- Ba$_{2}$NiIr [R3m]: r2SCAN+rVV10 mean Bader charge (Ba) 0.86 e, mean Bader charge (Ni) -0.38 e, mean Bader charge (Ir) -1.31 e